formula; space group; system; theory; remark; result; lab value
Ba2Ti4O9F2; C2/m; interstitial O, in the growth that favours it most; r2SCAN with HSE06 band edges; further charges may be stable; "formation energy with Fermi level at valence band top (charge +3) -0.80 eV; formation energy with Fermi level at valence band top (charge +2) 0.16 eV"; -
CoRu3; P-6m2; -; r2SCAN+SOC; -; "magnetic anisotropy constant -0.59 MJ/m³; magnetic anisotropy energy -0.19 meV per magnetic atom"; -
AuIBr; P-1; 197Au Mössbauer spectroscopy; r2SCAN+rVV10; -; "quadrupole splitting (Au) 1.40 mm/s; field gradient Vzz (Au) 12.0 ×10²¹ V/m²; field gradient's asymmetry (Au) 0.78"; -
calcium-ferrite-type Co2CaO4; -; -; GW (G0W0@r2SCAN); -; computed band gap 2.1 eV; -
Co2Na5O5; C2/c; -; r2SCAN; -; "magnon bandwidth 62 meV; slowest magnon speed 2.1 km/s"; -
Ga2BaGeSe6; P1; -; r2SCAN+rVV10; -; "rms displacement along one axis at 298 K (Ba) 0.156 Å; rms displacement along one axis at 298 K (Ga) 0.109 Å; rms displacement along one axis at 298 K (Ge) 0.103 Å; rms displacement along one axis at 298 K (Se) 0.114 Å"; -
RbHfF5; Cmce; Ta on Hf's site, in the growth that favours it most; r2SCAN with HSE06 band edges; -; "formation energy with Fermi level at valence band top (charge +1) -5.45 eV; formation energy with Fermi level at valence band top (charge 0) 1.01 eV; formation energy with Fermi level at valence band top (charge -1) 9.39 eV"; -
BiLiF6; R-3; p-type conduction; HSE06+SOC; The holes are so heavy that they may hop rather than move in bands, which the calculation assumes; "Seebeck coefficient at 900 K (doping 1e+18 per cm³) 949 μV/K; Seebeck coefficient at 900 K (doping 1e+19 per cm³) 751 μV/K; Seebeck coefficient at 900 K (doping 1e+20 per cm³) 552 μV/K; Seebeck coefficient at 900 K (doping 1e+21 per cm³) 354 μV/K"; -
bilayer with GaSe on top of BiITe; -; -; HSE06 with a spin-orbit shift; -; "computed lower sheet's gap 0.974 eV; computed upper sheet's gap 2.983 eV"; -
Bi4Au2Ba; P4_2/mnm; 197Au Mössbauer spectroscopy; r2SCAN+rVV10; -; "quadrupole splitting (Au) -0.17 mm/s; field gradient Vzz (Au) -1.40 ×10²¹ V/m²; field gradient's asymmetry (Au) 0.90"; -
Ru3FeTi4; Pmmm; -; r2SCAN+SOC; -; "orbital moments (spins along b, Fe) 0.018 μB; orbital moments (spins along c, Fe) 0.018 μB"; -
Al2AuPtCa; P4/nmm; 197Au Mössbauer spectroscopy; r2SCAN; -; "quadrupole splitting (Au) 0.59 mm/s; field gradient Vzz (Au) 5.59 ×10²¹ V/m²; field gradient's asymmetry (Au) 0.00"; -
CrSiTe3; R-3; -; r2SCAN+SOC; -; "magnetic anisotropy constant 0.21 MJ/m³; magnetic anisotropy energy 0.19 meV per magnetic atom; magnetic anisotropy field 2.1 T; magnetic hardness parameter 2.07; bound on the energy product 12 kJ/m³"; -
IrMn3Sc2; C2/m; -; r2SCAN; -; "elastic constant (C11) 167 GPa; elastic constant (C12) 53.2 GPa; elastic constant (C13) 67.1 GPa; elastic constant (C22) 174 GPa; elastic constant (C23) 52.7 GPa; elastic constant (C33) 236 GPa"; -
FeAgGe2O6; C2/c; -; r2SCAN; -; "Neel temperature 38 K; mean field temperature 109 K; Curie Weiss temperature -152 K; magnon bandwidth 14 meV; fastest magnon speed 5.6 km/s; slowest magnon speed 1.1 km/s"; -
stibnite Sb2S3; Pnma; on the r2SCAN+rVV10 structure; G0W0 and the Wannier-Mott model, for the lowest exciton, which may be dark or indirect; estimated for the indirect exciton, with the direct one at 2.00 eV, and with the binding by the Wannier–Mott model; computed optical gap 1.87 eV; band gap = 1.78 eV (direct)
PuULiSe4; Imma; -; r2SCAN+rVV10; -; "mean Bader charge (Li) 0.90 e; mean Bader charge (U) 1.98 e; mean Bader charge (Pu) 1.74 e; mean Bader charge (Se) -1.16 e"; -
AuKCl4; P2_1/c; free carriers (electrons); HSE06+SOC; -; highest power factor over relaxation time (900 K) 19 ×10¹⁰ W/(m K² s); -
GaCaSr3; P4_2/mnm; -; r2SCAN; -; "quadrupole coupling size (Ga) 13.8 MHz; highest NQR line (Ga) 7.30 MHz"; -
La2TaIr3; R-3m; 193Ir Mössbauer spectrum; r2SCAN; -; "quadrupole splitting (Ir) 2.92 mm/s; field gradient Vzz (Ir) 18.6 ×10²¹ V/m²; field gradient's asymmetry (Ir) 0.33"; -
CrSe3; P2_1/m; -; r2SCAN+SOC; -; "orbital moments (spins along b, Cr) 0.003 μB; orbital moments (spins along [1 0 0.91], Cr) 0.006 μB"; -
Ga7ScN8; Cm; C at the N position, Wyck. 2a, frac. coords. 0.69 0 0.0, most defect-favoring growth limit; r2SCAN with HSE06 band edges; further charges may be stable; formation energy with Fermi level at valence band top (charge +3) 1.14 eV; -
IrNi4Ti; C2/m; -; r2SCAN; -; "Curie temperature 53 K; mean field temperature 73 K; Curie Weiss temperature 71 K; magnon bandwidth 296 meV; spin wave stiffness 323 meV Å²; exchange stiffness 1.2 pJ/m"; -
Tc3Ta electrode on a-SiO2; -; -; r2SCAN; a learned potential made the glass; unrelaxed work of separation 1.434 J/m²; -